Simulation summary

| compound | space group | system | method | remark | result |
|---|---|---|---|---|---|
| SiMe3Cl adsorbed on bare tetragonal SrTiO3(001), SrO-ended | - | coverage 0.83 per nm², reacted: split into SiC3H9 (on O) and Cl (on Sr), 1 Si-Cl bond opened | rev-vdW-DF2//r2SCAN+rVV10 | not checked against measurements; the real surface's reconstruction is left out; other products may be lower | ΔE_ads, reactive, from the gas phase (exothermic < 0) -2.57 eV |
| WC | P-6m2 | randomly placed Ti atoms on W sites, 2.9 per 100 lattice sites, or 6% of the W sites | PBEsol | - | minimum Ti–Ti nearest-neighbor distance 4.03 Å; closest Ti···W contact 2.80 Å; closest Ti···C contact 2.18 Å; minimum W–W nearest-neighbor distance 2.82 Å; closest W···C contact 2.16 Å; minimum C–C nearest-neighbor distance 2.76 Å |